Computed values

[r²SCAN] LaCa5Ge3 [Imm2]: formation enthalpy = -0.70 eV atom⁻¹
[r²SCAN] ordered ZnTe0.5Se0.5 [R3m]: magnetic moment per atom = 0.00 μB per atom
[r²SCAN] NiCo5TaHf [Immm]: shear modulus of elasticity = 85 GPa, Young's modulus E = 226 GPa
[r²SCAN] CsVO3 [Pbcm]: shear modulus of elasticity = 13 GPa, Young's modulus E = 34 GPa
[r2SCAN+rVV10] PbBiO5I [Aem2]: magnetic moment per atom = 0.00 μB per atom
[r²SCAN] LiY8Cu3P4O8 [Aem2]: volume = 15.3 Å3/atom
[r²SCAN] Mn2CaB2C [I4/mmm]: magnetic moment per atom = 0.00 μB per atom
[r2SCANh] TcTi15Pb8O39N [Pm]: magnetic moment per atom = 0.00 μB per atom
[r²SCAN] ordered SrHf0.5Zr0.5O3 [P2_1/c]: calculated direct gap E_g^dir = 4.52 eV
[r²SCAN] Al2GaSc3ZnO10 [C2/c]: magnetic moment per atom = 0.00 μB per atom
[HSE] copper tantalum telluride [Fmm2]: calculated bandgap = 1.57 eV
[r²SCAN] GaNiLa [Pnma]: formation enthalpy = -0.57 eV atom⁻¹
[r²SCAN] Ca3Sc8ThO16 [Pmn21], (001) surface: E_surf = 1.20 J/m^2
[HSE] NbBa3NaO6 [R-3c]: calculated direct gap E_g^dir = 4.64 eV, calculated band gap with SOC = 4.64 eV
[r2SCAN+rVV10] ordered Sn0.5Ge0.5Te0.5Se0.25S0.25(013) [Pmc2_1] (remark: may be polar): E_surf = 0.42 J/m^2
[r2SCANh] CdAg23CAs7S32 [P1]: formation enthalpy = -0.16 eV atom⁻¹